amorphous HfO2 with 6.7 OH per nm², reaction [C3H7O]* + Hf(NMe2)4 → NMe2* + [C3H7O]Hf(NMe2)3 (Hf(NMe2)4 = tetrakis(dimethylamido)hafnium) at a full inhibitor layer of isopropanol (bound by iPrOH + OH* → C3H7O* + H2O; 5.0 per nm²), less one molecule per cell,, 1.19 nm² cell by r²SCAN+rVV10 (remark: an unconfirmed saddle; one patch of a glass that a learned potential made) => shorter of the two Hf-O distances involved in the reaction at the transition state 2.19 Å, longer reacting Hf-O distance at the transition state 2.51 Å, shorter of the two N-Hf distances involved in the reaction at the transition state 2.15 Å, longer reacting N-Hf distance at the transition state 3.07 Å
clean ruthenium (0001) surface, reaction [C6H5O]* + Hf(NMe2)4 → NMe2* + [C6H5O]Hf(NMe2)3* (Hf(NMe2)4 = tetrakis(dimethylamido)hafnium) at a full inhibitor layer of phenol (bound by phenol → C6H5O* + ½ H2; 2.5 per nm²), less one molecule per cell,, 1.57 nm² cell by r²SCAN+rVV10 (remark: an unconfirmed saddle) => interatomic distance between the reacting hafnium and oxygen atoms at the transition state 2.13 Å, interatomic distance between the reacting hafnium and nitrogen atoms at the transition state 3.24 Å, interatomic distance between the reacting nitrogen and ruthenium atoms at the transition state 3.01 Å
uncovered cubic TaN(100) in a distorted form, reaction [C2H3O2]* + HfCl4 → Cl* + [C2H3O2]HfCl3* at a full inhibitor layer of acetic acid (bound by AcOH → C2H3O2* + ½ H2; 5.2 per nm²), 1.54 nm² cell by r²SCAN+rVV10 (remark: the ideal slab's distortion is peculiar to this cell) => interatomic distance between the reacting hafnium and oxygen atoms at the transition state 2.95 Å, interatomic distance between the reacting chlorine and tantalum atoms at the transition state 4.52 Å, interatomic distance between the reacting hafnium and chlorine atoms at the transition state 2.28 Å, interatomic distance between the reacting oxygen and tantalum atoms at the transition state 2.65 Å
hydroxyl-covered wurtzite ZnO(0001) (bridging OH coverage 5.6 nm⁻²), reaction HfCl4 → HfCl3* + Cl* at a full inhibitor layer of (dimethylamino)trimethylsilane (bound by SiMe3(NMe2) + H* → SiC3H9* + C2H7N; 2.8 per nm²), less one molecule per cell,, 1.44 nm² cell by r²SCAN+rVV10 (remark: the polar slab has an unscreened field) => interatomic distance between the reacting hafnium and oxygen atoms at the transition state 2.03 Å, interatomic distance between the reacting chlorine and zinc atoms at the transition state 2.40 Å, interatomic distance between the reacting hafnium and chlorine atoms at the transition state 3.36 Å, interatomic distance between the reacting oxygen and zinc atoms at the transition state 3.12 Å
clean copper (111) surface, reaction HfCp(OMe)3 → Hf(C5H5)(OMe)2* + OMe* (HfCp(OMe)3 = (cyclopentadienyl)trimethoxohafnium) at a full inhibitor layer of acetylacetone (enol) (bound by Hacac → C5H7O2* + ½ H2; 2.7 per nm²), 1.48 nm² cell by r²SCAN+rVV10 (remark: an unconfirmed saddle; the inhibitors move aside, over an unknown barrier) => interatomic distance between the reacting hafnium and oxygen atoms at the transition state 3.24 Å, interatomic distance between the reacting oxygen and copper atoms at the transition state 2.03 Å
clean tungsten (110) surface, reaction Hf(OiPr)4 → Hf(OiPr)3* + OiPr* (Hf(OiPr)4 = tetraisopropoxohafnium) at a full inhibitor layer of aniline (bound by aniline → C6H6N* + ½ H2; 2.7 per nm²), 1.48 nm² cell by r²SCAN+rVV10 => interatomic distance between the reacting hafnium and oxygen atoms at the transition state 2.93 Å, interatomic distance between the reacting hafnium and tungsten atoms at the transition state 4.21 Å, interatomic distance between the reacting oxygen and tungsten atoms at the transition state 2.66 Å
wurtzite CoO(0001) with 5.7 bridging OH per nm² (a model of native cobalt oxide), reaction HfCl4 → HfCl3* + Cl* at a full inhibitor layer of (dimethylamino)trimethylsilane (bound by SiMe3(NMe2) + H* → SiC3H9* + C2H7N; 2.8 per nm²), less one molecule per cell,, 1.40 nm² cell by r²SCAN+rVV10 => interatomic distance between the reacting hafnium and oxygen atoms at the transition state 1.97 Å, interatomic distance between the reacting chlorine and cobalt atoms at the transition state 2.25 Å, interatomic distance between the reacting hafnium and chlorine atoms at the transition state 3.58 Å